Computed values

Compound, Symmetry, System, Method, Energy per atom referenced to the P4̄m2-ordered phase with 22% unlike pairs [meV atom⁻¹]
Al₂PAs, "P4̄m2, tetragonal", "ordering with P4̄m2 symmetry, 67% of pairs unlike", GFN1-xTB (tight binding), -13.10